First-principles data

When chalcopyrite CuBSe2 (I-42d) is calculated with the study of doping limits (r2SCAN, against HSE06's band edges), the p-type doping limit above the VBM is -1.05 eV and the upper limit of the Fermi level under n-type doping, measured down from the CBM is 1.83 eV.
When InP (dopant: Cd, doping level: 4×10¹³/cm³, strain: +0.6%) is calculated with VASP (PBEsol) (remark: the next with an even envelope), the spacing to the next energy level is 24.7 meV.
We ran VASP (PBE) on the Cu overlayer formed on −2%-strained Pd(100) at T = 450 K and F = 6.2 ML s⁻¹ and found that its E$_{diff}$ (terrace) is 0.631 eV, its activation energy for step descent is 0.490 eV, its log10 island density (cm^-2) is 12.70, its bare seed fraction at 1 ML is 1.45 % and its atoms exchanged into the seed is 0.0 %.
When MoS$_2$ (dopant: Nb, doping density: 10^19.42/cm³, growth: 1100 °C at anion share 1) is calculated with VASP (PBEsol with hybrid band edges), the log10 of the hole concentration in cm⁻³ is 18.22, the acceptor energy level is 0.177 eV, the log₁₀ solid solubility (cm⁻³) is 20.48 and the dopant chemical potential relative to saturation is -0.697 eV.
When B1 SrS is calculated with r2SCAN, the B$_0$ is 52 GPa. Measurements on SrS (Fm-3m) find a bulk modulus of 58 GPa.
When the Ir/Co$_1$/Ni$_3$/Co$_1$/Pd$_1$/Zn$_1$ stack under −1.6% strain is calculated with spin-polarised PBEsol, the electronic work function φ is 4.55 eV.
When Ba3 O1 Sb1(110) surface (Pm-3m, No. 221) is calculated with r2SCAN+rVV10, the surface energy is 0.51 J/m².
When orthorhombic CaHfO$_3$ (Pnma, No. 62) is calculated with r2SCAN, the total magnetic moment per atom is 0.00 μB per atom.